First-principles data

When the substitutional-interstitial Ta-O pair (Ta on the Ru site) in Ru in #194 (cell with 96 lattice sites, defect–defect distance 2.76 Å, 3 bridging host atoms, O 4-fold coordinated to Ru) is calculated with DFT (r2SCAN) (remark: not checked against measurements; may not be converged with the k-mesh), the binding energy (positive for attraction) is -0.034 eV.